rutile MgF<sub>2</sub> in P4<sub>2</sub>/mnm, no. 136, Cl<sub>F</sub> by G0W0 from r2SCAN + r2SCAN relaxation energies (remark: the host's gap may be too narrow; not converged with the cell's size; not checked against measurements) => E(+1/0) - E<sub>VBM</sub> 2.85 eV
ferroelectric TaLiO<sub>3</sub>, P<sub>Li</sub> by r2SCAN with HSE06 band edges (remark: the host's gap is unsure) => E(+4/+2) - E<sub>VBM</sub> 3.46 eV, E<sub>CBM</sub> - E(+4/+2) 1.98 eV
sinoite (Si<sub>2</sub>ON<sub>2</sub>), P<sub>i</sub> by DD-RSH-CAM (remark: a lower state may be missing; the host's gap may be too wide; this method missed its lab check) => E(0/−1) - E<sub>VBM</sub> 4.53 eV, E<sub>CBM</sub> - E(0/−1) 3.57 eV, E(−1/−3) - E<sub>VBM</sub> 6.68 eV, E<sub>CBM</sub> - E(−1/−3) 1.43 eV
substitutional N at the S site in a freestanding 2H-WS<sub>2</sub> monolayer under a compressive biaxial strain of 2% by HSE06 (remark: the carrier is lower when delocalised; such values missed their lab check) => E(+1/0) - E<sub>VBM</sub> -0.32 eV, E<sub>CBM</sub> - E(+1/0) 2.87 eV, defect level ε(+1/0) with respect to the vacuum level -6.35 eV
Pb2ZrTiO6 in R3m, C on O's site, on the 9b site with 1 Zr + 1 Ti + 1 Pb neighbours at a mean 2.19 Å by r2SCAN with HSE06 band edges (remark: an unsure finite-size correction; the host's gap is unsure) => E(+6/−2) - E<sub>VBM</sub> 2.23 eV, E<sub>CBM</sub> - E(+6/−2) 1.64 eV
monoclinic HfO2 in P21/c, Ir on Hf's site, net spin 1 μB at charge 0 and 0 μB at charge -1 by HSE06 => E(0/−1) - E<sub>VBM</sub> 2.61 eV, E<sub>CBM</sub> - E(0/−1) 3.11 eV
β-Si3N4 in P63/m, B on Si's site next to P on Si's site, in its lowest form at each charge by HSE06 (remark: the pair may not be bound; its two charges lie on unlike sites or axes; not checked against measurements) => E(0/−2) - E<sub>VBM</sub> 4.42 eV, ∂(ε(0/-2) − E<sub>VBM</sub>)/∂P 17 meV/GPa, shift per unit pressure of the (0/-2) trap depth measured from the conduction band edge, E<sub>C</sub> − E<sub>T</sub> -4 meV/GPa
O_ads on free-standing monolayer puckered GeS by r2SCAN+rVV10 (remark: the carrier is lower when delocalised; the same atoms are lower as another defect; one charge is never the lowest in HSE06 (negative U); such values missed their lab check) => E(+1/0) - E<sub>VBM</sub> -0.70 eV, E<sub>CBM</sub> - E(+1/0) 2.68 eV, defect level ε(+1/0) with respect to the vacuum level -6.03 eV